{"compound": "magnesium chromium selenide MgCrSe2", "space_group": "P4/mmm, tetragonal", "system": "at T = 600 K", "method": "r²SCAN", "remark": "metallic, and in good metals electrons carry most of the heat; the lattice part leaves out scattering by electrons, so may be too high", "lattice thermal conductivity within one 100 nm grain (a) [W/(m K)]": 2.5, "lattice thermal conductivity within one 100 nm grain (b) [W/(m K)]": 2.5, "lattice thermal conductivity within one 100 nm grain (c) [W/(m K)]": 2.0}
{"compound": "cadmium beryllium selenide CdBeSe2", "space_group": "Pmn21, orthorhombic", "method": "r²SCAN", "electronic permittivity": 6.15, "ionic permittivity": 3.27, "refractive index": 2.48, "birefringence": 0.114, "reflectance below the gap": 0.181, "electronic polarisability [Å³ per formula unit]": 13.4}
{"compound": "LaYS2F2", "space_group": "P4mm, tetragonal", "method": "r²SCAN", "remark": "signs depend on the cell's orientation", "piezoelectric strain coefficient (d15) [pC/N]": 2.9, "piezoelectric strain coefficient (d31) [pC/N]": 1.3, "piezoelectric strain coefficient (d33) [pC/N]": -1.2}
{"compound": "barium aluminum phosphide Ba3Al2P4", "space_group": "C2/c, monoclinic", "system": "at T = 600 K", "method": "r²SCAN+rVV10", "median free path (heat carriers) [nm]": 27, "median speed (heat carriers) [km/s]": 2.3, "median lifetime (heat carriers) [ps]": 10}
{"compound": "lithium palladium oxide Li2PdO2", "space_group": "Immm, orthorhombic", "method": "r²SCAN + spin-orbit coupling", "undoped carriers of each sign (900 K) [per cm³]": 3.4e+16}
{"compound": "SmCdGa intermetallic", "space_group": "P-62m, hexagonal", "method": "r²SCAN", "percent change of axes for 1 percent of volume (a)": 0.34, "percent change of axes for 1 percent of volume (c)": 0.32}
{"compound": "Au2(Se2O5)(SeO3)2", "space_group": "C2/c, monoclinic", "method": "r²SCAN", "highest polar longitudinal frequency [cm-1]": 914}
{"compound": "BaSrAl4O8", "space_group": "Imm2", "method": "r²SCAN", "energy above hull [meV/atom]": 0.0, "cohesive energy [eV/atom]": 6.26, "density [g/cm³]": 3.95}
{"compound": "Sr2ZnN2", "space_group": "I4/mmm", "method": "r²SCAN + spin-orbit coupling", "remark": "The undoped crystal's own electrons and holes change the coefficient by 10 μV/K or more up to 10¹⁸ per cm³ at 900 K, and the second set's often at heavier doping and lower temperature too. Those values hang on the gap, and on giving electrons and holes the same relaxation time. r2SCAN usually makes a gap too narrow. HSE06 gives these bands a gap of 1.64 eV", "undoped Seebeck coefficient (600 K) [μV/K]": -372, "undoped Seebeck coefficient (900 K) [μV/K]": -196}
{"compound": "silver bismuth disulfide (AgBiS2)", "space_group": "R-3m, rhombohedral", "method": "r²SCAN", "strongest Raman line [cm-1]": 253, "strongest Raman line percent of area": 57, "strongest Raman line efficiency [×10⁻⁹ per cm per sr]": 36000, "total Raman efficiency [×10⁻⁹ per cm per sr]": 63000, "mean electronic permittivity": 14.63}
{"compound": "bismuth rhodium oxide BiRhO3", "space_group": "R3c, rhombohedral", "system": "at T = 300 K", "method": "r²SCAN", "frequency below which heat is carried in 100 nm grains (50%) [cm-1]": 66, "frequency below which heat is carried in 100 nm grains (90%) [cm-1]": 241}
{"compound": "Cr2MoF8", "space_group": "C2/m", "method": "r²SCAN+U", "percent change of axes for 1 percent of volume (a)": 0.45, "percent change of axes for 1 percent of volume (b)": 0.18, "percent change of axes for 1 percent of volume (c)": 0.35}